Crystal & Symmetry & System & Theory & Result \\
\hline
GeC & P-6m2 & - & rev-vdW-DF2 & density 4.475 g/cm³; mean distance to the nearest neighbour 1.866 Å; lattice constant a 3.232 Å; lattice constant c 6.943 Å; mean distance from Ge to its 3 nearest neighbours 1.866 Å \\
Ge$_{2}$NbSiC$_{2}$Sn$_{2}$ & P3m1, trigonal & superlattice with a 2 + 2 repeat & DFT-PBEsol & density of states within about 0.4 eV of the Fermi level 0.478 states/eV per atom \\